Within PBEsol, Ga7P5As2 (R3m) (at the lattice parameters of Al7P5As2) (remark: without LO-TO splitting) is found to have a highest optical phonon frequency at Γ of 374 1/cm.